{"formula": "NiCoZrSi2", "sg": "I-4m2, #119", "xc": "r2SCAN with spin–orbit coupling", "magneto-crystalline anisotropy energy density K_MCA [MJ/m³]": -0.017, "magnetic anisotropy energy (MAE) [meV per magnetic atom]": -0.0071}
{"formula": "PtBiTe", "sg": "P3m1, #156", "xc": "r2SCAN+rVV10", "electric field gradient (EFG) Vzz at platinum nuclei [×10²¹ V/m²]": 6.98, "electric field gradient asymmetry η at the platinum nucleus": 0.00}
{"formula": "Al3FeZr3Ge2", "sg": "P-62m, #189", "xc": "r2SCAN with spin–orbit coupling", "orbital magnetic moment of zirconium with spins along c [μ_B]": -0.007, "orbital magnetic moment of iron with spins along c [μ_B]": 0.045, "μ_orb of Fe (spins ∥ [210]) [μ_B]": 0.039}
{"formula": "SnSr4P", "sg": "P4/mmm, #123", "xc": "r2SCAN", "density of states at the Fermi level with spin-orbit coupling [per eV per atom]": 0.19}
{"formula": "PtNi", "sg": "Pmmm, #47", "xc": "r2SCAN with spin–orbit coupling", "magneto-crystalline anisotropy energy density K_MCA [MJ/m³]": 2.36, "magnetic anisotropy energy (MAE) [meV per magnetic atom]": 0.39, "anisotropy field Ba [T]": 11, "magnetic hardness parameter": 3.16, "theoretical maximum energy product [kJ/m³]": 59}
{"formula": "R-3 ZnTiO3(0001) covered by R-3m Bi2GeTe4(0001)", "xc": "r2SCAN+rVV10 with HSE06 band edges", "remark": "this method missed its lab check", "conduction band step from ZnTiO3 to Bi2GeTe4 [eV]": -3.03}
{"formula": "Fe5Si", "sg": "C2/m, #12", "xc": "r2SCAN", "elastic constant C44 [GPa]": 65.7, "elastic constant C25 [GPa]": -3.3}
{"formula": "ZnSr2O3", "sg": "Pnma, #62", "case": "positive charge carriers (holes)", "xc": "HSE06 with spin–orbit coupling", "highest power factor normalised by the relaxation time at 300 K [×10¹⁰ W/(m K² s)]": 10, "highest power factor normalised by the relaxation time at 600 K [×10¹⁰ W/(m K² s)]": 19}